Simulation summary

Q: What does r²SCAN+rVV10 give for CdMoTeO₆ [P4̄2₁m]?
A: The bulk over shear modulus is 2.56, the longitudinal sound speed is 4.23 km/s, the transverse sound speed is 2.14 km/s, the mean sound speed is 2.40 km/s, the Debye temperature is 298 K and the minimum lattice thermal conductivity is 0.82 W/(m K).

Task: estimate the r²SCAN+U result for BaLaCoO₄ [Cm] (remark: metallic, and in good metals electrons carry most of the heat).
Answer: bulk over shear modulus 2.21, longitudinal sound speed 5.56 km/s, transverse sound speed 2.95 km/s, mean sound speed 3.30 km/s, Debye temperature 407 K and minimum lattice thermal conductivity 1.1 W/(m K)

Q: What does r²SCAN+rVV10 give for C₁₀H₆Cl₆N₂Zn [P4̄b2]?
A: The bulk over shear modulus is 2.23, the longitudinal sound speed is 3.59 km/s, the transverse sound speed is 1.90 km/s, the mean sound speed is 2.13 km/s, the Debye temperature is 266 K and the minimum lattice thermal conductivity is 0.73 W/(m K).

Q: What does DFT-r2SCAN give for Ru₂WGa [P4/mmm] (remark: metallic, and in good metals electrons carry most of the heat)?
A: The bulk over shear modulus is 2.35, the longitudinal sound speed is 5.67 km/s, the transverse sound speed is 2.95 km/s, the mean sound speed is 3.31 km/s, the Debye temperature is 408 K and the minimum lattice thermal conductivity is 1.1 W/(m K).

Task: estimate the DFT-r2SCAN result for Cu2GaSe2S [Cc] (remark: metallic, and in good metals electrons carry most of the heat).
Answer: bulk over shear modulus 2.87, longitudinal sound speed 4.59 km/s, transverse sound speed 2.24 km/s, mean sound speed 2.52 km/s, Debye temperature 275 K and minimum lattice thermal conductivity 0.68 W/(m K)

Q: What does DFT-r2SCAN give for Ti₃Cu₄Sn₂ [P6̄2m] (remark: metallic, and in good metals electrons carry most of the heat)?
A: The bulk over shear modulus is 2.19, the longitudinal sound speed is 5.30 km/s, the transverse sound speed is 2.82 km/s, the mean sound speed is 3.15 km/s, the Debye temperature is 374 K and the minimum lattice thermal conductivity is 0.96 W/(m K).

Task: estimate the DFT-r2SCAN result for Ta3NbMn4 [Pmmm] (remark: metallic, and in good metals electrons carry most of the heat).
Answer: bulk over shear modulus 2.02, longitudinal sound speed 5.73 km/s, transverse sound speed 3.13 km/s, mean sound speed 3.49 km/s, Debye temperature 430 K and minimum lattice thermal conductivity 1.1 W/(m K)

Q: What does DFT-r2SCAN give for Hg(OH)F [P2₁2₁2₁]?
A: The bulk over shear modulus is 3.41, the longitudinal sound speed is 2.86 km/s, the transverse sound speed is 1.31 km/s, the mean sound speed is 1.48 km/s, the Debye temperature is 188 K and the minimum lattice thermal conductivity is 0.56 W/(m K).

Task: estimate the DFT-r2SCAN result for Mg₆PtCu₅ [Cmmm] (remark: metallic, and in good metals electrons carry most of the heat).
Answer: bulk over shear modulus 2.16, longitudinal sound speed 4.78 km/s, transverse sound speed 2.56 km/s, mean sound speed 2.86 km/s, Debye temperature 343 K and minimum lattice thermal conductivity 0.90 W/(m K)

Q: What does DFT-r2SCAN give for FeIr2 [I4/mmm] (remark: metallic, and in good metals electrons carry most of the heat)?
A: The bulk over shear modulus is 1.78, the longitudinal sound speed is 5.20 km/s, the transverse sound speed is 2.95 km/s, the mean sound speed is 3.28 km/s, the Debye temperature is 409 K and the minimum lattice thermal conductivity is 1.1 W/(m K).

Q: What does DFT-r2SCAN give for TaFeAs [F4̄3m]?
A: The bulk over shear modulus is 1.93, the longitudinal sound speed is 5.61 km/s, the transverse sound speed is 3.10 km/s, the mean sound speed is 3.46 km/s, the Debye temperature is 416 K and the minimum lattice thermal conductivity is 1.1 W/(m K).

Task: estimate the r²SCAN+rVV10 result for Mg₂In₄Bi₃ [P1̄] (remark: metallic, and in good metals electrons carry most of the heat).
Answer: bulk over shear modulus 3.90, longitudinal sound speed 2.62 km/s, transverse sound speed 1.15 km/s, mean sound speed 1.29 km/s, Debye temperature 127 K and minimum lattice thermal conductivity 0.30 W/(m K)